Cl substituting for O in alpha-Ga2O3 (in the q = +1 charge state) was studied in PBEsol, where its Cl–Ga interatomic distance (2 closest Ga neighbours) equals 2.22 Å, its k_stretch(Cl–Ga) for the 2 nearest Ga atoms equals 7.5 eV/Å², its interatomic distance r(Cl–Ga) to the 3rd through 4th closest Ga atoms equals 2.37 Å and its Cl–Ga stretching force constant for the 3rd to 4th nearest Ga atoms equals 3.8 eV/Å².